Simulation summary

According to harmonic transition-state theory on RPBE//rev-vdW-DF2, the CH3CH(CH3)OH* → CH3CH(CH2)OH* + H* step on ruthenium(0001) carrying 1.9 preadsorbed 1,3-cyclohexadiene (chd) molecules per nm² (1.59 nm² cell, chd: 1,3-cyclohexadiene) (remark: any barrier to entering the layer is left out; may be too fast, as any rise to the separated fragments isn't counted) has a log₁₀ of the reaction probability per gas-surface collision at 300 °C, without blocking by the layer of -15.6.
At the LAK on r²SCAN geometries level, an O atom (neighbours Ga at 1.89 Å (which has 3 O), In at 2.06 Å (4 O), In at 2.21 Å (6 O); 2.41 Å from the defect) at an O vacancy holding one H (charge 0; as H on metal; the missing O was bonded to 2 In and 1 Ga; nearest metals Ga at 1.9 Å, In at 2.3 Å, Zn at 2.7 Å, In at 2.7 Å and In at 3.6 Å) in amorphous InGaZnO4 (cooled at 270 K/ps) (remark: not checked against measurements; a learned potential made the glass; it may ionize in a larger cell; this form is never the stable one in HSE06) shows a ¹⁷O isotropic hfcc of -79.0 MHz, a principal value of A(¹⁷O) with the smallest magnitude of -67.0 MHz, an intermediate-magnitude principal value of the ¹⁷O hyperfine tensor of -68.0 MHz and a ¹⁷O hyperfine coupling Azz (largest-magnitude principal value) of -101 MHz.